Simulation summary

Crystal & System & Method & Remark & Result \\
\hline
a-InGaZnO (In:Ga:Zn = 3:2:1) & 14 O atoms (those within 4 Å of the defect) at an O vacancy (charge 0; the missing O was bonded to 1 In, 1 Ga and 1 Zn; nearest metals In at 1.8 Å, Ga at 2.5 Å, Zn at 2.6 Å, Zn at 2.7 Å and In at 3.3 Å) & r2SCAN & not checked against measurements; a learned potential made the glass; it may ionize in a larger cell & average initial-state O 1s core-level binding energy shift relative to the same atoms in the defect-free structure -0.01 eV \\
amorphous In-Zn oxide (In:Zn = 1:5) & 11 O atoms (those within 4 Å of the defect) at an O vacancy holding one H (charge -1; as H on metal; the missing O was bonded to 2 In and 2 Zn; nearest metals Zn at 1.8 Å, Zn at 2.0 Å, In at 2.3 Å, In at 2.7 Å and Zn at 3.4 Å) & r2SCAN & not checked against measurements; a learned potential made the glass; it may ionize in a larger cell; metals trap two of the electrons, and in HSE06 such forms are almost never as stable as charge +1; without the cell's charged background, about 0.2 eV higher per unit of positive charge & average initial-state O 1s core-level binding energy shift relative to the same atoms in the defect-free structure 0.00 eV \\
Pt(111)/a-Al$_{2}$O$_{3}$/Pt(111) & model's 3 O atoms bonded to two Al in the amorphous Al2O3 in a stack & PBEsol on r2SCAN geometries & atoms' shifts narrowly missed their lab check; one small model of the interface; the shift's zero is unsure by a few tenths of an eV & average initial-state O 1s chemical shift referenced to the mean peak position in amorphous Al$_{2}$O$_{3}$ between 3 and 5.5 Å from the metal -0.98 eV; minimum O 1s initial-state CLS with respect to the average line position 3–5.5 Å from the metal in a-Al$_{2}$O$_{3}$ -1.03 eV; max. initial-state O 1s BE shift vs. the mean BE in a-Al$_{2}$O$_{3}$, 3–5.5 Å from the metal -0.91 eV \\
amorphous InGaZnO$_{4}$ (a-InGaZnO$_{4}$) & 15 O atoms (those within 4 Å of the defect) at an O vacancy holding one H (charge -1; as H on metal; the missing O was bonded to 3 In and 1 Zn; nearest metals In at 2.1 Å, In at 2.1 Å, In at 2.4 Å, Zn at 2.4 Å and Zn at 3.0 Å) & r2SCAN & not checked against measurements; a learned potential made the glass; it may ionize in a larger cell; metals trap two of the electrons, and in HSE06 such forms are almost never as stable as charge +1; without the cell's charged background, about 0.2 eV higher per unit of positive charge & average initial-state O 1s core-level binding energy shift relative to the same atoms in the defect-free structure -0.09 eV \\
a-GaZnO (Ga:Zn = 1:1) & 19 non-hydroxyl O atoms (those within 4 Å of the defect) at an O vacancy holding two H (charge +2; as one H on metal and a hydroxyl; the missing O was bonded to 2 Ga and 1 Zn; nearest metals Zn at 1.7 Å, Ga at 1.8 Å, Ga at 3.0 Å, Ga at 3.1 Å and Ga at 3.6 Å) & r2SCAN & not checked against measurements; a learned potential made the glass; includes a lasting rearrangement of the glass; without the cell's charged background, about 0.2 eV higher per unit of positive charge & average initial-state O 1s core-level binding energy shift relative to the same atoms in the defect-free structure 0.25 eV \\
a-InZnO (In:Zn = 1:1) & 11 O atoms (those within 4 Å of the defect) at interstitial H (charge -1; as H on metal; nearest metals Zn at 1.6 Å, In at 2.0 Å, In at 2.7 Å, Zn at 2.7 Å and Zn at 2.8 Å) & r2SCAN & not checked against measurements; a learned potential made the glass; usually not the lowest form at this charge; includes a lasting rearrangement of the glass; without the cell's charged background, about 0.2 eV higher per unit of positive charge & average initial-state O 1s core-level binding energy shift relative to the same atoms in the defect-free structure 0.10 eV \\
a-InGaZnO (In:Ga:Zn = 1:4:1) & 9 non-hydroxyl O atoms (those within 4 Å of the defect) at interstitial H (charge -1; as a hydroxyl; nearest metals In at 2.4 Å, Ga at 2.5 Å, Ga at 2.7 Å, In at 2.8 Å and In at 2.8 Å) & r2SCAN & not checked against measurements; a learned potential made the glass; metals trap two of the electrons, and in HSE06 such forms are almost never as stable as charge +1; includes a lasting rearrangement of the glass; without the cell's charged background, about 0.2 eV higher per unit of positive charge & average initial-state O 1s core-level binding energy shift relative to the same atoms in the defect-free structure -0.06 eV \\
a-InGaO (In:Ga = 2:1) & 11 O atoms (those within 4 Å of the defect) at an O vacancy holding one H (charge -1; as H on metal; the missing O was bonded to 2 In and 1 Ga; nearest metals In at 1.9 Å, In at 2.0 Å, Ga at 2.8 Å, In at 3.4 Å and In at 3.4 Å) & r2SCAN & not checked against measurements; a learned potential made the glass; it may ionize in a larger cell; metals trap two of the electrons, and in HSE06 such forms are almost never as stable as charge +1; includes a lasting rearrangement of the glass; without the cell's charged background, about 0.2 eV higher per unit of positive charge & average initial-state O 1s core-level binding energy shift relative to the same atoms in the defect-free structure -0.28 eV \\
a-InGaZnO (In:Ga:Zn = 4:1:1) & 11 O atoms (those within 4 Å of the defect) at an O vacancy (charge 0; the missing O was bonded to 2 In and 1 Ga; nearest metals In at 1.3 Å, In at 1.9 Å, Ga at 2.6 Å, Zn at 3.1 Å and In at 3.9 Å) & r2SCAN & not checked against measurements; a learned potential made the glass & average initial-state O 1s core-level binding energy shift relative to the same atoms in the defect-free structure 0.04 eV \\
amorphous Ga$_{2}$O$_{3}$ (a-Ga$_{2}$O$_{3}$) & 12 O atoms (those within 4 Å of the defect) at an O vacancy holding one H (charge +1; as H on metal; the missing O was bonded to 3 Ga; nearest metals Ga at 1.7 Å, Ga at 2.1 Å, Ga at 2.3 Å, Ga at 3.3 Å and Ga at 3.3 Å) & r2SCAN & not checked against measurements; a learned potential made the glass; without the cell's charged background, about 0.2 eV higher per unit of positive charge & average initial-state O 1s core-level binding energy shift relative to the same atoms in the defect-free structure -0.04 eV \\
a-GaZnO (Ga:Zn = 5:1) & 19 non-hydroxyl O atoms (those within 4 Å of the defect) at an O vacancy holding two H (charge +2; as one H on metal and a hydroxyl; the missing O was bonded to 3 Ga; nearest metals Ga at 1.8 Å, Ga at 2.0 Å, Ga at 2.2 Å, Ga at 3.1 Å and Zn at 3.6 Å) & r2SCAN & not checked against measurements; a learned potential made the glass; without the cell's charged background, about 0.2 eV higher per unit of positive charge & average initial-state O 1s core-level binding energy shift relative to the same atoms in the defect-free structure 0.21 eV \\
a-InZnO (In:Zn = 2:1) & 9 non-hydroxyl O atoms (those within 4 Å of the defect) at interstitial H (charge +1; as a hydroxyl; nearest metals Zn at 2.5 Å, In at 2.6 Å, In at 2.7 Å, In at 3.1 Å and Zn at 3.1 Å) & r2SCAN & not checked against measurements; a learned potential made the glass; includes a lasting rearrangement of the glass; without the cell's charged background, about 0.2 eV higher per unit of positive charge & average initial-state O 1s core-level binding energy shift relative to the same atoms in the defect-free structure -0.07 eV \\
amorphous In-Ga-Zn oxide (In:Ga:Zn = 5:1:3) & 96 O atoms, defect-free, quenched sample 6 & r2SCAN & not checked against measurements; a learned potential made the glass & average initial-state O 1s binding energy shift of the 4 atoms bonded to 1 In and 3 Zn, relative to the average over all O atoms -0.20 eV \\
a-InGaO (In:Ga = 3:1) & 12 O atoms (those within 4 Å of the defect) at interstitial H (charge -1; as H on metal; nearest metals In at 1.8 Å, Ga at 2.1 Å, In at 2.7 Å, In at 2.9 Å and In at 3.3 Å) & r2SCAN & not checked against measurements; a learned potential made the glass; usually not the lowest form at this charge; without the cell's charged background, about 0.2 eV higher per unit of positive charge & average initial-state O 1s core-level binding energy shift relative to the same atoms in the defect-free structure -0.14 eV \\
amorphous In-Ga-Zn oxide (In:Ga:Zn = 1:2:1) & 99 O atoms, defect-free, quenched sample 6 & r2SCAN & not checked against measurements; a learned potential made the glass & average initial-state O 1s binding energy shift of the 15 atoms bonded to 2 Ga and 1 Zn, relative to the average over all O atoms 0.08 eV; mean O 1s core-level binding-energy shift in the initial-state approximation for the 5 sites bonded to 3 Ga, with respect to the mean of all O sites 0.24 eV; average initial-state O 1s binding energy shift of the 4 atoms bonded to 1 Ga and 2 Zn, relative to the average over all O atoms -0.32 eV; average initial-state O 1s binding energy shift of the 4 atoms bonded to 2 In and 1 Ga, relative to the average over all O atoms 0.11 eV; mean O 1s core-level binding-energy shift for the 5 sites with 2 In, 1 Ga and 1 Zn nearest neighbors (initial state, relative to the mean of all O sites) -0.03 eV; average initial-state O 1s binding energy shift of the 4 atoms bonded to 2 In and 2 Zn, relative to the average over all O atoms -0.19 eV \\
amorphous In-Ga-Zn oxide (In:Ga:Zn = 2:1:3) & 18 non-hydroxyl O atoms (those within 4 Å of the defect) at an O vacancy holding two H (charge +2; as one H on metal and a hydroxyl; the missing O was bonded to 3 In and 1 Zn; nearest metals In at 2.0 Å, Zn at 2.3 Å, In at 2.4 Å, In at 2.8 Å and Zn at 2.8 Å) & r2SCAN & not checked against measurements; a learned potential made the glass; without the cell's charged background, about 0.2 eV higher per unit of positive charge & average initial-state O 1s core-level binding energy shift relative to the same atoms in the defect-free structure 0.23 eV \\